* wurtzite Al0.75Sc0.25N with substitutional Be (2.08% of cations) and substitutional O (2.08% of anions), zero stress, single Al35Sc12BeN47O SQS, lowest-energy unconstrained switching path found, 48 f.u. reversed: LDA (remark: not checked against measurements) activation barrier for ferroelectric switching 65.2 meV per formula unit
* Nb(OH)F4 + H2O → Nb(OH)2F3 + HF (gas-phase protonolysis): CCSD(T)//ωB97X-D3(BJ) (remark: the same calculation in ωB97M-V missed its lab check on transition metals' reaction enthalpies) 298 K reaction enthalpy 26.5 kJ mol⁻¹
* amorphous In-Ga oxide (In:Ga = 3:1), In atom (bonded to 5 O at 2.07 to 2.26 Å) (the higher in coupling of 2 such), defect-free, quenched sample 8: r²SCAN with semicore states (remark: such values missed their lab check, which had only other elements; a learned potential made the glass) C_Q(¹¹⁵In) 224 MHz
* adsorbed HCOOH splitting into adsorbed HCO and OH on Ru(10-15) predosed with 1.8 PhEt per nm², 1.69 nm² cell, PhEt: ethylbenzene: harmonic transition-state theory on RPBE//rev-vdW-DF2 (remark: any barrier to entering the layer is left out) log10(reaction probability per collision from the gas) at 300 °C, site blocking by the layer ignored -6.3
* α-molybdenum ditelluride, Sc atom occupying a Mo lattice site: HSE06 (remark: not checked against measurements) zero-phonon line energy E_ZPL for capture of an electron by the defect with charge 0 0.80 eV, relaxation energy for electron capture in charge state 0 0.03 eV, Eem (radiative e⁻ capture, initial charge 0) 0.77 eV, PL FWHM (300 K, electron capture, initial charge 0) 0.10 eV
* the reaction SiH3OC(CH3)(CHC(CH3)(O))* → SiH2OC(CH3)(CHC(CH3)(O))* + H* on Ni/Si-terminated NiSi(010) (axes b < a < c): rev-vdW-DF2 (remark: this method missed its lab check; a lower, chelated state may have been missed; the barrier may be too low, as DFT didn't follow the whole path) reaction barrier measured from the adsorbed reactant 0.14 eV
* H_i near the SiO2/Si(001) interface in model 2, Δz = 1.1 Å into Si from interface 1, 2 Si bonded in the +1 state, 1 Si in the -1 state: HISS (remark: one site in one model; includes a wider rearrangement of the stack; its depth differs with its charge; the same calculation in HSE06 missed its lab check) thermodynamic charge-state transition energy (+1/-1) from the top of the silicon valence band 1.04 eV
* gaseous BMe2(NC4H8), name: dimethyl(pyrrolidino)borane: ωB97M-V//ωB97X-D3(BJ) contribution of nitrogen 2p atomic orbitals to the molecular orbital that loses an electron on vertical ionization 62 %, contribution of hydrogen 1s atomic orbitals to the molecular orbital that loses an electron on vertical ionization 19 %, contribution of boron 2p atomic orbitals to the molecular orbital that loses an electron on vertical ionization 9 %, contribution of carbon 2p atomic orbitals to the molecular orbital that loses an electron on vertical ionization 8 %, r.m.s. radius of the orbital that loses an electron on vertical ionisation 1.6 angstrom
* otherwise clean Si(001)-2×1, with its top layer of Ge, reaction B(C2H5)2* → BC2H5* + H* + C2H4(g) (β-hydride elimination; the group's β H atom goes to a surface Ge atom that is three or more bonds from its site) at the two atoms of one dimer (Ge-B(C2H5)2 and Ge-H), 2.36 nm² cell: r²SCAN+rVV10 (remark: not checked against measurements) overall reaction energy, products separated 2.44 eV
* zinc-blende silicon carbide, Sn atom occupying a C lattice site, q = +3, spin state 2S = 3: r²SCAN direction-independent on-site spring constant k of tin 18.1 eV/Å²
* InAl3As4 in P-43m, #215, Hf atom occupying an In lattice site, ordered alloy, under the most favorable growth conditions for the defect, Δμ_Hf = -1.52 eV and Δμ_In = 0 eV relative to the elemental phases: r²SCAN with HSE06 band edges + a polaron self-interaction correction (remark: not checked against measurements) formation energy at the VBM for charge state 0 2.43 eV
* wurtzite Zn0.67Mg0.33O with lanthanum substituted on 8.33% of cation sites and a compensating cation-vacancy concentration of 4.17% of cation sites, 0 GPa, Zn26Mg16La4O48 quasirandom supercell, single configuration: HSE06 on r²SCAN+rVV10 geometries (remark: this method missed its lab check) computed energy gap (counting any defect levels) 3.40 eV